Calculated properties

Calculations on the Si-terminated ZrSi2(021) surface with one Si atom at 0.4 Å depth replaced by N (axes c < a < b, N relaxes off the site) with r2SCAN+rVV10 on rescaled rev-vdW-DF2 geometries (remark: the same calculation in rev-vdW-DF2 missed its lab check on pure metals) yield a substitution energy of N for Si (N referenced to gas-phase NH3 minus 3/2 H2, Si to solid Si) of 0.53 eV and a seg. energy (ref. like site at depth 5.3 Å, negative favors this site) of -2.53 eV.

Calculations on the etch step (*N)SiF3 + HCl(g) → *NH + SiClF3(g) (HCl breaking the last Si-N back bond; once the site has reacted with 2 HF) on (0001) surface of β-Si3N4 terminated by OH (6.0 nm⁻²) and NH (6.0 nm⁻²) (periodic slab with a lateral area of 1.50 nm²) with rev-vdW-DF2//r2SCAN+rVV10 (remark: not checked against measurements; the reference surface relaxed to a lower form; the surface is metastable, as it has a lower form) yield an adsorption energy ΔE_ads of the unreacted species (more negative = more strongly bound) of -0.42 eV, an E_rxn (non-interacting products minus non-interacting reactants) of -0.24 eV, an energy of the adsorbed products relative to the separated reactants of -0.50 eV and a desorption energy of the gas-phase product of 0.26 eV.

Calculations on C (space group Fd-3m, no. 227) (strained along the (100) plane normal, no lateral cell relaxation) with r2SCAN yield a true stress in tension at 1.2% strain of 13.1 GPa, a true stress in tension at 3% strain of 32.1 GPa, a true stress in tension at 6% strain of 61.7 GPa, a true stress in tension at 9% strain of 88.8 GPa, a true stress in tension at 12% strain of 113.5 GPa and a true stress in tension at 15% strain of 135.9 GPa.

Calculations on an aluminum vacancy in LuAl3 (space group Pm-3m, no. 221) with RPBE (remark: the same calculation in r2SCAN missed its lab check on diffusion in compounds) yield a migration energy barrier of 0.76 eV and a diffusion activation energy Q, E_f + Em, stoichiometric composition at 300 °C of 1.88 eV.

With r2SCAN, we obtain for Cl substituting for Co at the coincidence interface of CoAl(110) with Si-terminated 3C-SiC(111) (substituting on the most open Co site, one solute atom per 0.90 nm², matched at 8:11 surface cells, rotated by 12.4°, SiC strained by 3.1% and -3.3%) (remark: not checked against measurements; an idealized interface, with no sites tried inside the SiC; may not be fully relaxed; the host has moments that may be an artifact; the interface was relaxed in a higher electronic state; the solute relaxes over 1 Å off that site) a ΔE_seg from a substitutional site in bulk CoAl (negative = attractive) of -3.01 eV.

With r2SCAN-D4//ωB97X-D3(BJ), we obtain for the gas-phase abstraction Ru(chd)(CO)3 + NH2 → Ru(cyclo[CH2CHCHCHCHCH])(CO)3 + NH3 (chd: 1,3-cyclohexadiene) (remark: the same calculation in ωB97M-V missed its lab check on activation energies) an activation enthalpy at 298 K relative to the separated reactants on the doublet surface of -9.5 kJ mol⁻¹.

With HSE06-D3(BJ)//r2SCAN+rVV10 with a ωB97M-V cluster correction, we obtain for the etch step (*Si)Ge(OH)3 + H2O(g) → *SiH + Ge(OH)4(g) (H2O breaking the last Ge-Si back bond; once the site has reacted with 2 H2O) on hydrogen-passivated Si0.5Ge0.5(100)-2×1 surface with a single H bonded to every dimer atom (at the germanium atom originally bound to oxygen at 1.78, 1.79 and 1.80 Å and to silicon at 2.39 Å, with the 2.39 Å bond being cleaved, 1.22 nm² slab model) (remark: not checked against measurements; one random arrangement of the alloy) an adsorption energy ΔE_ads of the unreacted species (more negative = more strongly bound) of -0.42 eV.

With a collision-limit estimate on ωB97M(2)//PBE0-D3(BJ), we obtain for the gas-phase reaction Si(CF3)(NMe2)3 → Si(CF3)(NMe2)2 + NMe2 (remark: not checked against measurements) an upper bound on log10(k∞/s⁻¹) at 200 °C of -26.2, an upper bound on log10(k∞/s⁻¹) at 300 °C of -18.1 and an upper bound on log10(k∞/s⁻¹) at 400 °C of -12.5.

With HSE06, we obtain for polar orthorhombic (Pca21) ZrO2 with Ti on 6.25% of the cation sites (stress-free, one quasi-random Zr30Ti2O64 cell) (remark: not checked against measurements) a bulk modulus (Voigt–Reuss–Hill average) of 178 GPa and a G_VRH of 100 GPa.

Calculations on the gas-phase dissociative electron attachment e⁻ + P(OH)3 → P(OH)2⁻ (as loosely held pieces) + OH with r2SCAN-D4//ωB97X-D3(BJ) (remark: not checked against measurements; a ground state's spin is unsure) yield a thermodynamic threshold energy at 0 K of 3.61 eV.

With scalar-relativistic MP2, we obtain for a free pair of neutral hydrogen and lanthanum atoms (lowest-energy state found, separate α and β spatial orbitals) (remark: unlike r2SCAN's) a Nα − Nβ at R = 0.05 Å of 4, a Nα − Nβ at R = 0.07 Å of 4, a Nα − Nβ at R = 1.4 Å of 0.00, a Nα − Nβ at R = 1.5 Å of 0.00 and a Nα − Nβ at R = 1.6 Å of 0.00.

With RPBE ΔSCF on r2SCAN+rVV10 geometries, we obtain for an Al atom (bonded to O and 2 C, and to 2 Ir of the surface) of intact adsorbed AlMe2(OiPr) on pristine iridium (111) substrate (θ = 0.98 nm⁻²) (remark: not checked against measurements; partly dissociated, with a bond stretched by over 18%) a core-level Al 2p3/2 binding-energy shift (relative to Al bonded to O and 2 C in gaseous AlMe2(OiPr), after adding the adsorbate-free surface's work function) of -1.07 eV.